Calculated properties

crystal & system & functional & remark & result \\
\hline
amorphous In-Zn oxide (In:Zn = 1:3) & Zn atom (bonded to 4 O; 3.74 Å from the defect) at an O vacancy holding one H (charge -1; as H on metal; the missing O was bonded to 1 In and 3 Zn; nearest metals Zn at 1.5 Å, Zn at 1.8 Å, In at 2.0 Å, Zn at 2.5 Å and Zn at 3.1 Å) & LAK on r2SCAN geometries & such values missed their lab check; a learned potential made the glass; it may ionize in a larger cell; metals trap two of the electrons, and in HSE06 such forms are almost never as stable as charge +1 & ⁶⁷Zn quadrupole coupling constant (C_Q) -22.5 MHz \\
aqueous complexation reaction [In(H$_2$O)$_6$]³⁺ + C$_7$H$_4$O$_3$²⁻ = [In(C$_7$H$_5$O$_3$)(OH)(H$_2$O)$_4$]⁺ + H$_2$O & ligand, in any protonation state: salicylate & r2SCAN-D4/SMD//B3LYP-D4 with 12 explicit outer waters & the same calculation in ωB97M-V/SMD missed its lab check; the method's mean absolute error on like measurements is 1.9 log units & lg K for complex formation at 25 °C 15.4 \\
Si & Mg on a lattice site, charge -2, Td symmetry, atom: the defect's Mg, with 4 Si as neighbours & DFT (r2SCAN) & - & largest principal self-force constant with all other atoms frozen 8.65 eV/Å²; on-site force constant along the intermediate principal axis (all other atoms fixed) 8.63 eV/Å²; smallest eigenvalue of the on-site force-constant matrix with all other atoms held fixed 8.30 eV/Å² \\
reaction Cu(acac)2* → Cu(CH3C(O)CHC(CH2)O)(acac)* + H* on Al-terminated θ-CuAl2(001) precovered with 5.5 CH3 per nm² & 1.83 nm² cell, acac: acetylacetonate & r2SCAN+rVV10//rev-vdW-DF2 & the same calculation in rev-vdW-DF2 missed its lab check on clean surfaces' barriers; the surface itself rearranges; the layer rearranges into a higher form than its reference, and a lower one may exist & transition-state energy referenced to the vapor-phase reactant -2.63 eV; ΔΔE_TS (covered − clean, each vs. gas phase) 0.73 eV \\
initially bare wurtzite ZnO(10-10), after replacing 1.5 O per nm² by 2 F each & 1.34 nm² cell & r2SCAN+rVV10 & from a provisional projection & avg. ICOHP (Zn–O back bonds, intact), before modification, surface Zn binding 1 added F -2.12 eV; mean ICOHP per intact Zn–O back bond in the modified surface, surface Zn carrying 1 added F -2.17 eV \\
monoclinic HfO$_2$ & pair made of an O interstitial and an O interstitial, charge state +2 & DFT (r2SCAN) & - & Bader partial charge q on one oxygen atom lying 0.4 Å from the defect center -0.70 e; net Bader charge of one oxygen atom located 1.9 Å from the center of the defect, for the lower-valued of 2 kinds of site there -0.69 e; O QTAIM charge (single atom, 1.9 Å from the defect centre, higher-valued of 2 site types there) -0.17 e; avg. Bader charge (2 Hf sites, 2.2 Å from defect center) 2.64 e; Bader partial charge q on one hafnium atom lying 2.3 Å from the defect center 2.66 e; Bader partial charge q on one oxygen atom lying 2.6 Å from the defect center -1.35 e \\
aqueous conversion of [Hf(C2H5O7P2)(OH)(H2O)3] (pentagonal bipyramidal, singlet, ligand bound by 3 phosphoryl O, protonated at alcohol O and phosphoryl O) to [Hf(C2H6O7P2)(OH)2(H2O)] (octahedral, singlet, ligand bound by 1 alcohol OH and 2 phosphoryl O, protonated at coordinated alcohol O and phosphoryl O ×2) & balanced by liquid water; ligand, in any protonation state: 1-hydroxyethane-1,1-diphosphonate & r2SCAN-D4/SMD//B3LYP-D4 with no outer waters & not checked against measurements & standard Gibbs energy change (ΔG°, 25 °C) 2.5 kJ/mol \\
gas-phase DEA reaction SiH(NH$_2$)$_3$ + e⁻ → Si(NH$_2$)$_3$ + H⁻ & - & B2GP-PLYP-D3(BJ)//ωB97X-D3(BJ) & not checked against measurements & thermochemical onset at 0 K 3.46 eV \\
gas-phase dissociative electron attachment e⁻ + GeEt2 → GeEt⁻ + C2H5 & - & CCSD(T)//ωB97X-D3(BJ) & not checked against measurements & thermochemical onset at 0 K 1.70 eV \\
amorphous SiO2 with 4.1 OH per nm² & reaction O-[C5H15N2Si]* + MoO2Cl2 → O-MoOCl2(O[C5H15N2Si])* at a full inhibitor layer of tris(dimethylamino)(methyl)silane (bound by SiMe(NMe2)3 + H* → SiC5H15N2* + C2H7N; 1.4 per nm²), 1.45 nm² cell & r2SCAN+rVV10 & an unconfirmed saddle; one patch of a glass that a learned potential made; other bonds change too; the slab has a lower form & QTAIM charge of the reacting Si atom at the transition state 3.15 e; QTAIM charge of the reacting Mo atom at the transition state 2.60 e \\
the first intermediate in the aqueous cleavage of the In-Sb bond of In(OH)2(H2O)-SbH2 (a cluster model of InSb) by HCl & 3 further explicit waters, etchant at 1 mol/L, its parts already together, a path on which the metal first binds the new group; at this point: with the bond whole and a new group other than water on the metal & B3LYP-D4/C-PCM & - & In-Sb bond distance (bond to the leaving group) 2.780 Å; new In–Cl bond length 2.471 Å; ∠(new ligand–central atom–leaving group) 123 deg \\
VN/AlN/VN stack in short circuit ((0001)-oriented wurtzite film, N-terminated (111) electrodes) & single-domain film of 8 cation layers, sharp interfaces, rocksalt VN electrodes strained to the film lattice & spin-polarized r2SCAN+rVV10 on geometries relaxed without spin & the same calculation in HSE06 missed its lab check; the electrode is strained by up to 5.6%; an electrode reconstructed & n-type SBH (polarization away from the interface) 3.58 eV; Schottky barrier for electrons Φ$_{Bn}$ (P toward the contact) 4.10 eV; hole Schottky barrier height with polarization pointing away from the interface 1.37 eV; hole Schottky barrier height with polarization pointing toward the interface 0.85 eV \\